Simulation summary

crystal & symmetry & theory & number of electrons in occupied 6p states per Bi atom & Bi 6p-band center vs. E_F (occupied states) [eV] \\
\hline
Mg₂Pd₄AuBi & R-3m & DFT-r2SCAN & 3.6 & -3.91 \\